First-principles data

[ωB97M-V/SMD//B3LYP-D4] second intermediate in the aqueous cleavage of the B-N bond of B(NH2)2-NHB(NH2)2 (a cluster model of boron nitride) by OH⁻, 3 further explicit waters, etchant at 1 mol/L, associative path; at this point: adduct: B–N(leaving group) Wiberg bond index = 0.57, intrinsic atomic orbital (IAO) charge on the B center = 0.77 e, IAO charge on the leaving N = -0.72 e, Wiberg bond order (WBO) of the new boron–oxygen bond = 0.82
[ωB97M-V/SMD//B3LYP-D4] first intermediate in the aqueous cleavage of the B-N bond of B(NH2)2-NHB(NH2)2 (a cluster model of boron nitride) by H3PO4, 3 further explicit waters, etchant at 1 mol/L, associative path; at this point: adduct: B–N(leaving group) Wiberg bond index = 0.87, intrinsic atomic orbital (IAO) charge on the B center = 0.78 e, IAO charge on the leaving N = -0.84 e, Wiberg bond order (WBO) of the new boron–oxygen bond = 0.86